Calculated properties

- NbTa2Ge6 (C222), (001) face, 6.8 Å thick layer: DFT-LDA WF 4.64 eV
- Ga2Au, film, in (111) orientation,, t ≈ 14 Å, outermost Ga atoms replaced with Sn: GGA-PBE (remark: doubtful) WF 4.10 eV
- gamma AlTi, (101) face, 4.6 Å thick layer: GGA-PBEsol WF 4.41 eV
- CuNi (P4/nmm), (110) face, 5.3 Å thick layer: GGA-PBEsol WF 4.91 eV